Computed values

With HSE06 ΔSCF on r2SCAN+rVV10 geometries, we obtain for a C atom (in C2H5Zn; bonded to 3 H and C) of reacted ZnEt2 (split into C2H5Zn (on O) and C2H5 (on In)) on clean amorphous InGaZnO₄ surface (adsorption density 0.86 nm⁻²) (remark: not checked against measurements; one small patch, and a learned potential made the glass; other products may be lower) a core-level C 1s binding-energy shift (relative to C bonded to 3 H and C in gaseous ZnEt2) of -0.75 eV.
With PBE0-D3(BJ)//ωB97X-D3(BJ), we obtain for gaseous TaCl(NMe2)⁻ (triplet, anion of: chloro(dimethylamido)tantalum) (remark: the singlet is spin-contaminated, so the true gap is probably about twice this; a ground state's spin is unsure) an electronic energy of the singlet relative to the triplet of 0.22 eV.